Calculations on NaLiTa2S4 (space group P-3m1, No. 164) with GGA-PBEsol yield an elastic stiffness coefficient c13 of 43.38 GPa, an elastic stiffness coefficient c33 of 143.7 GPa, an elastic stiffness coefficient c44 of 49.28 GPa, a ν_VRH of 0.227, a polycrystalline P-wave velocity of 5.079 km/s and a transverse wave speed cT in a polycrystalline solid of 3.018 km/s. With r²SCAN, we obtain for LiAg3TiSe3S (space group R3m, No. 160) an average high-frequency dielectric constant of 5.826 and a zero-frequency electronic refractive index (directional average) of 2.414. Calculations on Sr2CaSe3 (space group P-3m1) with DD-RSH-CAM yield a calculated minimum direct energy gap of 4.301 eV. Calculations on Be2Zn4S2Te3Se (space group C2, No. 5) with r²SCAN yield a mean bond length at the Se site for 4-fold coordination of 2.373 Å and a mean bond length at the Te site for 4-fold coordination of 2.567 Å. With PET-OMat-S (machine-learned potential), we obtain for Pd2B (space group Pnnm) (+1% uniaxial strain along [001]) (remark: without LO-TO splitting) a highest optical phonon frequency at Γ of 558 cm⁻¹. Calculations on Sn3N4 (space group Pnma, No. 62) with HSE yield a calculated minimum direct energy gap of 1.445 eV. When Sn3N4 (γ, spinel, Fd-3m) is measured, the band gap is 1.55 eV. With SevenNet-0 (machine-learned potential), we obtain for Mg2YFe2 (space group I4/mmm, No. 139) an elastic stiffness coefficient c44 of 3.88 GPa and a ν_VRH of 0.432. With HSE, we obtain for V4CrMn (space group P4/mmm, No. 123) (remark: without LO-TO splitting) a highest optical phonon frequency at Γ of 361 cm⁻¹.